Simulation summary

Compound & Space group & Functional & Remark & ΔH$_f$ [eV per atom] \\
\hline
Ni2PdIn & P4/mmm & SevenNet-l3i5 (machine-learned potential) & - & -0.18 \\
Pd$_4$Al$_3$Ga & No. 229 & r2SCAN+rVV10 & - & -0.81 \\
BaCaSi$_4$ & No. 164 & r²SCAN & - & -0.41 \\
Ti$_4$CuInN$_2$ & No. 187 & LDA & - & -1.24 \\
Mg$_2$CdZnSe$_2$S$_2$ & No. 38 & OFR2 & - & -1.06 \\
MoPdZn2 & P4/mmm & r²SCAN & - & -0.17 \\
Ti3NbZn2 & P4/mmm & PET-OMat-S (machine-learned potential) & - & -0.13 \\
In4Si3GeO14 & R-3m & r2SCAN+D3(BJ)-ATM & - & -2.30 \\
MgTl$_2$Te$_4$ & No. 166 & r2SCAN+D3(BJ) & - & -0.37 \\
Mg2B & P-3m1 & GGA-PBEsol & - & -0.05 \\
InGaSbP & No. 8 & r2SCAN+SOC & doubtful: it includes the strain energy of another functional's geometry & -0.27 \\
orthorhombic CuMo$_2$B$_2$ & Immm & optPBE-vdW & doubtful: it includes the strain energy of another functional's geometry & -0.22 \\
Pb$_3$SiO$_8$ & No. 148 & LAK & doubtful: it includes the strain energy of another functional's geometry & -1.30 \\
MgIr$_2$ & No. 227 & r²SCAN & - & -0.21 \\
RbCdP & P4/nmm & r²SCAN & - & -0.45 \\
IrNiSi$_2$ & No. 25 & GGA-PBEsol & - & -0.59 \\